{"formula": "MgHfPtPd", "sg": "F-43m", "case": "neutral Hf-on-Pt antisite defect (Hf_Pt), 32 atoms per supercell", "xc": "AM05", "density of electronic states g(E) within roughly 0.4 eV on either side of the Fermi level [states/eV per atom]": 0.636}
{"formula": "Pd6AgSb", "sg": "P4/mmm", "xc": "DFT (r2SCAN)", "density of electronic states g(E) within roughly 0.4 eV on either side of the Fermi level [states/eV per atom]": 0.729}
{"formula": "Ni3ZnAl2", "sg": "P4/mmm", "xc": "DFT (r2SCAN)", "density of electronic states g(E) within roughly 0.4 eV on either side of the Fermi level [states/eV per atom]": 0.490}
{"formula": "Ti2Ir2SiGe", "sg": "P-6m2", "xc": "vdW-DF-cx", "density of electronic states g(E) within roughly 0.4 eV on either side of the Fermi level [states/eV per atom]": 0.658}
{"formula": "W2Ru3Ir3", "sg": "Pm", "xc": "r2SCAN+SOC", "density of electronic states g(E) within roughly 0.4 eV on either side of the Fermi level [states/eV per atom]": 0.513}
{"formula": "SrMgCu2Ga2", "sg": "C2/m", "case": "substitutional Zn on the Mg site (Zn_Mg), 1 out of 4", "xc": "hybrid DFT (HSE06)", "density of electronic states g(E) within roughly 0.4 eV on either side of the Fermi level [states/eV per atom]": 0.322}
{"formula": "PtSi2", "sg": "Pnnm", "xc": "DFT (PBEsol)", "remark": "doubtful: the k-mesh, or the interpolation on it, may be too coarse", "density of electronic states g(E) within roughly 0.4 eV on either side of the Fermi level [states/eV per atom]": 0.316}
{"formula": "LiLaGe2", "sg": "Pnma", "xc": "r2SCAN+SOC", "density of electronic states g(E) within roughly 0.4 eV on either side of the Fermi level [states/eV per atom]": 0.252}
{"formula": "CaAu2Si2", "sg": "I4/mmm", "case": "neutral Au monovacancy (V_Au), 25 atoms per supercell", "xc": "hybrid DFT (HSE06)", "density of electronic states g(E) within roughly 0.4 eV on either side of the Fermi level [states/eV per atom]": 0.261}
{"formula": "Cu3Au-type VIr3", "xc": "rev-vdW-DF2", "density of electronic states g(E) within roughly 0.4 eV on either side of the Fermi level [states/eV per atom]": 0.682}
{"formula": "AgZn7Ga4", "sg": "P-3m1", "case": "neutral Zn vacancy (site 2 of 4), 48-atom cell", "xc": "hybrid DFT (HSE06)", "density of electronic states g(E) within roughly 0.4 eV on either side of the Fermi level [states/eV per atom]": 0.292}
{"formula": "Ta2Si", "sg": "I4/mcm", "xc": "optB88-vdW", "density of electronic states g(E) within roughly 0.4 eV on either side of the Fermi level [states/eV per atom]": 0.595}
{"formula": "Zr2TiPdNi3P4", "sg": "Pm", "xc": "optPBE-vdW", "density of electronic states g(E) within roughly 0.4 eV on either side of the Fermi level [states/eV per atom]": 0.404}
{"formula": "LaPt2AlSi", "sg": "P4/nmm", "case": "neutral Pt monovacancy (V_Pt) (4-fold site), 40 atoms per supercell", "xc": "v2-sregTM", "density of electronic states g(E) within roughly 0.4 eV on either side of the Fermi level [states/eV per atom]": 0.652}
{"formula": "Sr3PtPd8", "sg": "C2/m", "case": "neutral Pt-on-Pd antisite defect (Pt_Pd) (6-fold site), 36 atoms per supercell", "xc": "DFT (PBEsol)", "density of electronic states g(E) within roughly 0.4 eV on either side of the Fermi level [states/eV per atom]": 0.638}
{"formula": "MgAu5Ag2", "sg": "C2/m", "case": "substitutional Zn on the Mg site (Zn_Mg), 1 out of 4", "xc": "hybrid DFT (HSE06)", "density of electronic states g(E) within roughly 0.4 eV on either side of the Fermi level [states/eV per atom]": 0.237}